{"formula": "trirutile-type NiTa2O6", "case": "Mo_Ni, substitution level 1/4", "xc": "DFT-PBEsol", "substitution energy E_sub [eV]": -0.90}
{"formula": "trigonal Y3NiIn2Ga3", "sg": "P31m", "case": "Zn_Ga, substitution level 1/9", "xc": "DFT (LDA)", "remark": "doubtful: it includes the strain energy of another functional's geometry", "substitution energy E_sub [eV]": 0.34}
{"formula": "trigonal Ag3ZnAl6", "sg": "P-3m1", "case": "(10-10) surface, slab thickness = 10.2 Å", "xc": "vdW-DF2", "remark": "doubtful: it includes the strain energy of another functional's geometry", "E_surf [J/m^2]": 0.52}
{"formula": "orthorhombic ScNi2Pt2Au", "sg": "Imm2", "xc": "DFT-PBEsol", "D(E) averaged from about 0.4 eV below to about 0.4 eV above E_F [states/eV per atom]": 0.854, "VRH shear modulus G [GPa]": 84.55, "polycrystalline Young's modulus (Hill) [GPa]": 222.3, "ω_max(Γ) of the simulation cell [1/cm]": 339.4, "Poisson's ratio from the Hill-averaged bulk and shear moduli": 0.315, "polycrystalline longitudinal sound velocity [km/s]": 4.707}
{"formula": "orthorhombic PbO2", "sg": "Pnma", "case": "Ru_Pb, substitution level 1/8", "xc": "DFT (LDA)", "D(E) averaged from about 0.4 eV below to about 0.4 eV above E_F [states/eV per atom]": 0.180}
{"formula": "tetragonal Zr2PdAu", "sg": "P4/mmm", "xc": "MVS", "D(E) averaged from about 0.4 eV below to about 0.4 eV above E_F [states/eV per atom]": 0.989}
{"formula": "tetragonal MgTiRh4Zn2", "sg": "P4/mmm", "case": "Ga_Zn (site 1 of 2), substitution level 1/8", "xc": "r²SCAN+SOC", "D(E) averaged from about 0.4 eV below to about 0.4 eV above E_F [states/eV per atom]": 0.351}
{"formula": "Ta8Sn", "sg": "I4/mmm", "xc": "DFT-r2SCAN", "lattice parameter along the a axis [Å]": 9.855, "lattice parameter c [Å]": 3.418, "density [g/cm3]": 15.67, "average nearest-neighbor distance ⟨d_NN⟩ [Å]": 2.843, "shortest interatomic distance [Å]": 2.792}
{"formula": "tetragonal AgAlTe2", "sg": "I-42d", "case": "Gd_Ag, substitution level 1/10", "xc": "DFT-PBEsol", "computed largest energy gap near the Fermi level [eV]": 1.061, "computed energy gap between occupied and unoccupied states [eV]": 0.000, "experiment": "undoped AgAlTe2 (I-42d): band gap = 2.27 eV"}
{"formula": "tetragonal ScRhAu2", "sg": "P4/mmm", "case": "Hf_Sc, substitution level 1/8", "xc": "DFT-r2SCAN", "D(E) averaged from about 0.4 eV below to about 0.4 eV above E_F [states/eV per atom]": 0.215}
{"formula": "orthorhombic SiO2", "sg": "Ibam", "case": "vanadium substitutional on silicon (site 2 of 2), substitution level 1/12", "xc": "SOGGA", "remark": "doubtful", "computed largest energy gap near the Fermi level [eV]": 3.302, "experiment": "undoped SiO2 (phase not stated): band gap = 9.0 eV (300 K)"}
{"formula": "tetragonal V3Mo2Rh", "sg": "P4/mmm", "case": "(101) surface, slab thickness = 8.6 Å", "xc": "DFT-PBEsol", "WF [eV]": 3.77}